Formula	Symmetry	Case	Functional	Remark	Energy of formation [eV/atom]
Fe2Ni2Co	P4/m	1 + 1 superlattice	revTPSS	doubtful: it includes the strain energy of another functional's geometry	-0.05
hexagonal Cu6GaSn	No. 187	1/1 SL	SevenNet-0 (machine-learned potential)	-	-0.04